| compound | system | theory | remark | result |
|---|---|---|---|---|
| OH-terminated monoclinic HfO2(-111) (2.3 terminal and 2.3 bridging OH nm⁻²) | HfCl4 adsorbed on a full inhibitor layer of butanethiol (bound by BuSH + OH* → C4H9S* + H2O; 3.8 per nm²), less one molecule per cell,, 1.31 nm² periodic slab model | r2SCAN+rVV10 | - | shortest adsorbate–surface Cl–Hf distance (Cl of the adsorbate, Hf of the surface) 2.68 angstrom; shortest adsorbate–surface Hf–O distance (Hf of the adsorbate, O of the surface) 2.23 angstrom; d_min(Hf_molecule–S_inhibitor) 2.54 angstrom; precursor Hf height relative to the top of the undisturbed layer (highest heavy atom) -3.4 angstrom; sum of the Bader net atomic charges over the adsorbed molecule -0.16 e |
| bare W(110) slab | WOCl4 adsorbed on a full inhibitor layer of butanethiol (bound by BuSH → C4H9S* + ½ H2; 6.1 per nm²), 1.48 nm² periodic slab model | transition-state theory on optB88-vdW//r2SCAN+rVV10 | not checked against measurements; the adsorbed precursor is ionized, so this holds only at about one per cell; with estimated vibrations | molecular desorption activation energy from the local Arrhenius slope at 400 °C 1.30 eV; base-10 logarithm of the rate constant for desorption of the intact molecule in s⁻¹ at 250 °C 4.1; base-10 logarithm of the rate constant for desorption of the intact molecule in s⁻¹ at 400 °C 7.0; base-10 logarithm of the rate constant for desorption of the intact molecule in s⁻¹ at 550 °C 8.7 |
| amorphous SiO2 surface with an OH density of 4.1 nm⁻² | tricarbonyl(trimethylenemethane)ruthenium adsorbed on a full inhibitor layer of (dimethylamino)dimethyl(octyl)silane (bound by SiMe2(nOct)(NMe2) + H* → SiC10H23* + C2H7N; 2.8 per nm²), 1.45 nm² periodic slab model | HSE06-D3(BJ)//r2SCAN+rVV10 | not checked against measurements; one patch of a glass that a learned potential made; the slab has a lower form | adsorption energy of the intact molecule, negative when bound -0.74 eV |
| bare Ru(0001) slab | reaction Hf(NMe2)4 → C8H23HfN4* + H* (by C-H scission; Hf(NMe2)4 = tetrakis(dimethylamido)hafnium) at a full inhibitor layer of butyl(dimethylamino)dimethylsilane (bound by SiMe2(nBu)(NMe2) → SiC8H20N* + ½ H2; 1.9 per nm²), less one molecule per cell,, 1.57 nm² periodic slab model | rev-vdW-DF2//r2SCAN+rVV10 | not checked against measurements; no path to this product was searched; the inhibitors move aside, over an unknown barrier | final-state energy with products adsorbed, relative to reactants at infinite separation -2.22 eV |